r²SCAN+rVV10 run on TaNbW2SeS7 (space group Pm) (remark: doubtful: it includes the strain energy of another functional's geometry) finished: alloy formation enthalpy from the Pmm2 parent compounds TaNbW2Se8 and TaNbW2S8 = -2.969 meV atom⁻¹